gaseous TiF, name: titanium monofluoride by ωB97X-D3(BJ) -> zero-point energy 0.041 eV, harmonic wavenumber 659 cm-1
amorphous indium-gallium oxide (1:2 In:Ga), O atom (bonded to 2 In and 2 Ga; 3.91 Å from the defect) at an O vacancy holding one H (charge +1; as H on metal; the missing O was bonded to 1 In and 2 Ga; nearest metals Ga at 1.9 Å, Ga at 2.0 Å, In at 2.3 Å, In at 3.3 Å and Ga at 3.5 Å) by r2SCAN (remark: such values missed their lab check; a learned potential made the glass) -> quadrupole coupling C_Q of ¹⁷O 3.29 MHz, field-gradient asymmetry η 0.79
Al1 N1 (P6$_{3}$mc), wurtzite structure, in compression along [2-1-10], other stresses relaxed by r2SCAN (remark: past the first instability in r2SCAN) -> stiffness of the softest long-wavelength acoustic wave (at 16% compressive strain) -29.6 GPa, stiffness of the softest long-wavelength acoustic wave (at 18% compressive strain) -66.0 GPa, stiffness of the softest long-wavelength acoustic wave (at 28% compressive strain) -353.7 GPa
amorphous SiO2 with 4.1 OH per nm², reaction O-H* + MoOCl4 → O-MoOCl3* + HCl at a full inhibitor layer of bis(dimethylamino)dimethylsilane (bound by SiMe2(NMe2)2 + H* → SiC4H12N* + C2H7N; 2.1 per nm²), 1.45 nm² cell by rev-vdW-DF2//r2SCAN+rVV10 (remark: not checked against measurements; one patch of a glass that a learned potential made; the adsorbed precursor is ionized, so this holds only at about one per cell; the slab has a lower form) -> activation barrier (from the adsorbed state) 1.37 eV
an isolated pair of neutral B and Ne atoms, lowest electronic state found, relative to the separate atoms by scalar-relativistic MP2 (remark: not checked against measurements; less sure, as one determinant describes the pair poorly) -> interaction energy (0.35 Å apart) 410.3 eV
aqueous cleavage of the Si-N bond of Si(NHSiH3)2(OH)-NHSiH3 (a cluster model of silicon nitride) by water (helped by NH4⁺), 3 further explicit waters, etchant at 1 mol/L, associative path by ωB97M-V/SMD//B3LYP-D4 (remark: this method missed its lab check) -> Gibbs energy of the reactant complex relative to the separated reactants (25 °C) 24.5 kJ/mol, Gibbs energy of the first transition state relative to the separated reactants (Si-O forms and H transfer, 25 °C) 84.9 kJ/mol, Gibbs energy of the first intermediate relative to the separated reactants (adduct, 25 °C) 38.8 kJ/mol, Gibbs energy of the second intermediate relative to the separated reactants (adduct, 25 °C) 36.6 kJ/mol, Gibbs energy of the product complex relative to the separated reactants (25 °C) -7.2 kJ/mol
V_O defect in the interface region of a-HfO$_{2}$ on a-InGa$_{3}$Zn$_{2}$O$_{8}$, 0.9 Å into the amorphous HfO2 from interface 2, at a site bonded to 2 Hf + 1 Zn by TASK (remark: one site in one model; shallow levels aren't counted; a lower structure may be missing) -> stable charge with the Fermi level at the VBM of amorphous InGa3Zn2O8 2 e, stable charge with the Fermi level at the CBM of amorphous InGa3Zn2O8 0.00 e
4H-SiC(11-20) with adsorbed H covering the rest of the surface, band of the Si-H stretch of SiH bonded to three C (the lower in wavenumber of 2 such; one mode per cell) at the reacting site before the step SiH4(g) → SiH3* + H* (at two bonded surface atoms (bare Si and bare C)), 1.1 nm² cell by PBEsol (remark: not checked against measurements; rough, from few k-points) -> infrared intensity (per cell, summed over both in-plane directions) 130 km/mol
gas-phase reaction BMe2(NEtMe) → BHMe2 + MeN=CHMe by transition-state theory on r2SCAN-D4//PBE0-D3(BJ) (remark: not checked against measurements) -> log10 of the high-pressure rate constant in s⁻¹ (200 °C) -11.3, log10 of the high-pressure rate constant in s⁻¹ (300 °C) -7.1, log10 of the high-pressure rate constant in s⁻¹ (400 °C) -4.0
the reaction RhI* → Rh* + I* on Rh(111) by harmonic transition-state theory on rev-vdW-DF2 (remark: this method missed its lab check on barriers) -> log10 of the forward rate constant in s⁻¹ (200 °C) 10.5, log10 of the forward rate constant in s⁻¹ (300 °C) 10.8, log10 of the forward rate constant in s⁻¹ (400 °C) 11.0, log10 of the backward rate constant in s⁻¹ (300 °C, per site at unit coverages) 11.3
HfCl$_{4}$ on 1L h-BN, free-standing, coverage 0.74 per nm², intact by ωB97M-V//r2SCAN+rVV10 (remark: not checked against measurements) -> adsorption energy (negative if bound) -0.48 eV
graphite(0001) slab, one impact of a neutral 42 eV Ar atom, incident along the normal, aimed at a point 0.1 Å from the highest C atom, on a line that passes 0.10 Å from C at the top and 1.36 Å from C at the top, slab at 0 K, at the moment of the greatest force on the projectile by r2SCAN (remark: not checked against measurements; one trajectory, not a mean) -> potential energy (relative to the slab at rest and the projectile far away) 20.26 eV
AlMe3 adsorbed on bare Pd(111), coverage 0.95 per nm², intact by rev-vdW-DF2 (remark: partly dissociated, with a bond stretched by over 18%) -> shortest bond from adsorbate Al to surface Pd 2.40 Å
the gas-phase ion-pair formation e⁻ + MgClBr → MgBr⁺ + Cl⁻ + e⁻ by r2SCAN-D4//ωB97X-D3(BJ) (remark: not checked against measurements) -> thermochemical threshold energy at 0 K 8.78 eV
Al3 Sc1 (Pm-3m), La$_{\mathrm{Al}}$ by r2SCAN (remark: not checked against measurements) -> solution energy (against bulk La and bulk Al) 3.07 eV
interfacial B at coincident Ru(0001)/TaN(0001) (WC type, N-terminated), one solute atom per 1.01 nm², matched at 16:13 surface cells, rotated by 13.9°, TaN strained by 2.2% and 2.2% by r2SCAN (remark: not checked against measurements; an idealized interface, with no sites tried inside the TaN) -> segregation energy from an interstitial site in bulk Ru (negative if bound) (most stable site) -0.76 eV
the reaction TiCp(NH)Cl3* → TiCp(NH)Cl2* + Cl* on N/Ti-terminated TiN(100) by optB88-vdW//rev-vdW-DF2 (remark: this method puts whole depositions too far uphill) -> reaction energy (each species adsorbed separately) 0.13 eV
CH$_{3}$C(CH)OH adsorbed at the Ru/Si-terminated (110) face of CsCl-type RuSi by r2SCAN+rVV10//rev-vdW-DF2 (remark: the same calculation in rev-vdW-DF2 missed its lab check) -> formation energy (against CH4(g), H2O(g) and H2(g)) 3.27 eV
gas-phase dissociation La(OMe)2 → La(OMe) + OCH3 by PBE0-D3(BJ)//ωB97X-D3(BJ) (remark: not checked against measurements) -> bond dissociation energy at 0 K 4.54 eV
amorphous indium-zinc oxide (5:1 In:Zn), In atom (bonded to 6 O; to 5 O without the defect; 2.64 Å from the defect) at interstitial H (charge -1; as a hydroxyl; nearest metals Zn at 2.5 Å, In at 2.6 Å, In at 2.8 Å, In at 2.9 Å and In at 2.9 Å) by LAK on r2SCAN geometries (remark: such values missed their lab check, which had only other elements; a learned potential made the glass; it may ionize in a larger cell; metals trap two of the electrons, and in HSE06 such forms are almost never as stable as charge +1; includes a lasting rearrangement of the glass) -> quadrupole coupling C_Q of ¹¹⁵In 136 MHz
gaseous C2F6, name: hexafluoroethane by r2SCAN-D4//ωB97X-D3(BJ) (remark: not checked against measurements; the ion is at best metastable) -> adiabatic electron affinity (the anion is much stretched) -0.74 eV, anion vertical detachment energy (the anion is much stretched) 2.57 eV
amorphous form of InGaZnO$_{4}$, Zn atom (bonded to 4 O; 3.64 Å from the defect) at interstitial H (charge -1; as a hydroxyl; nearest metals Zn at 2.3 Å, Zn at 2.5 Å, Zn at 2.6 Å, In at 2.7 Å and Ga at 3.3 Å) by LAK on r2SCAN geometries (remark: such values missed their lab check; a learned potential made the glass; it may ionize in a larger cell; metals trap two of the electrons, and in HSE06 such forms are almost never as stable as charge +1) -> quadrupole coupling C_Q of ⁶⁷Zn 17.1 MHz
hydroxylated m-HfO$_{2}$(-111) slab with 2.3 singly coordinated and 2.3 bridge-bonded OH groups per nm² of surface, Cl atom (in Cl3Si; bonded to Si, and to Hf of the surface; one of 2 alike) of reacted SiCl4 (split into Cl3Si (on Hf and O) and Cl (on Hf)), coverage 0.76 per nm² by r2SCAN ΔSCF on r2SCAN+rVV10 geometries (remark: its lab check passed, but had no case like this; other products may be lower) -> core-level Cl 2p3/2 binding energy (from the vacuum level of the adsorbate-free surface, calibrated to one measured line) 204.77 eV
In_5 on bare β-Mo$_{2}$N-type tetragonal W$_{2}$N(001), unreacted with the surface by PBEsol (remark: the same calculation in r2SCAN+rVV10 missed its lab check; the surface is metastable, as it has a lower form) -> energy of the heaped or upright form less the flat-lying form 0.69 eV
Ru(CO)$_{4}$ + HCl → RuHCl(CO)$_{4}$ (gas phase, oxidative addition) by PW6B95-D3(BJ)//ωB97X-D3(BJ) (remark: the same calculation in ωB97M-V missed its lab check on activation energies; part of the path wasn't followed, so the barrier may be higher) -> transition-state enthalpy at 298 K (relative to the separated reactants, singlet path) -7.5 kJ/mol
the reaction Ni(tmeda)Cl2* + SiI3* → Ni(tmeda)Cl* + SiClI3* on Si-terminated NiSi2(111), tmeda: tetramethylethylenediamine by harmonic transition-state theory on optB88-vdW//rev-vdW-DF2 (remark: the same calculation in rev-vdW-DF2 missed its lab check on barriers; the path may rise further; only an estimate, as no saddle converged) -> log10 of the forward rate constant in s⁻¹ (200 °C, per site at unit coverages) 4.0, log10 of the forward rate constant in s⁻¹ (300 °C, per site at unit coverages) 5.4, log10 of the forward rate constant in s⁻¹ (400 °C, per site at unit coverages) 6.3, log10 of the backward rate constant in s⁻¹ (300 °C, per site at unit coverages) 2.1
isolated system of one neutral oxygen atom and one neutral xenon atom, lowest electronic state found, classical scattering by the repulsive part of the potential, O striking Xe at rest, by laboratory energy by scalar-relativistic r2SCAN (remark: not checked against measurements) -> nuclear stopping cross section (at 112 eV) 69.3 eV Å², nuclear stopping cross section (at 337 eV) 126 eV Å², nuclear stopping cross section (at 1122 eV) 202 eV Å², nuclear stopping cross section (at 3366 eV) 277 eV Å²
a-In–Ga–Zn–O with cation ratio In:Ga:Zn = 5:1:6, O atom (bonded to 1 In and 3 Zn; 3.05 Å from the defect) at an O vacancy (charge 0; the missing O was bonded to 1 In, 1 Ga and 2 Zn; nearest metals Ga at 1.7 Å, In at 1.8 Å, Zn at 1.9 Å, Zn at 2.8 Å and Zn at 2.9 Å) by r2SCAN (remark: not checked against measurements; a learned potential made the glass; with the core hole its sign may differ) -> initial-state O 1s binding-energy shift (relative to its element's mean in the defect-free film) -0.21 eV, initial-state O 1s binding-energy shift (relative to the same atom without the defect) -0.19 eV
bare Mo(110) slab, reaction [C2H5O]* + Hf(NMe2)4 → NMe2* + [C2H5O]Hf(NMe2)3 (Hf(NMe2)4 = tetrakis(dimethylamido)hafnium) at a full inhibitor layer of ethanol (bound by EtOH → C2H5O* + ½ H2; 5.9 per nm²), less one molecule per cell,, 1.54 nm² cell by optB88-vdW//r2SCAN+rVV10 (remark: not checked against measurements; the reference layer relaxed to a lower form; the top may be a constrained point on the way into the layer) -> transition-state energy (relative to the separated reactants) 1.87 eV
the aqueous cleavage of the Si-N bond of Si(NH2)2(OH)-NHSiH3 (a cluster model of silicon nitride) by HF with H3PO4, 3 further explicit waters, etchant at 1 mol/L, its parts already together, associative path by LC-ωPBE-D3(BJ)/SMD//B3LYP-D4 (remark: this method missed its lab check; the change with temperature is unreliable; the vibrations don't confirm a saddle; probably overstates the barrier, as another protonated group would leave first; ωB97M-V's Si-N barriers are far below those from measured etch rates) -> log10 of the Eyring rate per bond in s⁻¹ (80 °C, 1 mol/L of preassociated etchant) 1.9, log10 of the Eyring rate per bond in s⁻¹ (160 °C, 1 mol/L of preassociated etchant) 4.1
methylated silica glass (SiCOH) with three Si atoms for every two methyl groups (simulation cell Si$_{27}$C$_{18}$O$_{45}$H$_{54}$), one N2 molecule by r2SCAN+rVV10 (remark: not checked against measurements; the glass is a bond-switching model; in some cells the top is approximate, as no saddle converged, or the gas only turns or shifts at the saddle, or what the saddle joins is unconfirmed, or one of the path's saddles is unconfirmed, so the barrier may be too low) -> barrier to permeation (highest point of the easiest path through the glass, relative to the free gas, median over 5 cells) 0.15 eV, barrier to permeation with zero-point energy (highest point of the easiest path through the glass, relative to the free gas, median over 5 cells) 0.18 eV, barrier to diffusion (highest point of the easiest path through the glass, relative to the lowest site, median over 5 cells) 0.39 eV, barrier to diffusion with zero-point energy (highest point of the easiest path through the glass, relative to the lowest site, median over 5 cells) 0.39 eV
reaction Ru(tmm)(CO)3* + O* → Ru(tmm)(CO)2* + CO2* on Ru(10-15), tmm: trimethylenemethane by r2SCAN+rVV10//rev-vdW-DF2 (remark: the same calculation in rev-vdW-DF2 missed its lab check; the path may rise further; only an estimate, as no saddle converged) -> activation barrier from the separately adsorbed reactants 1.20 eV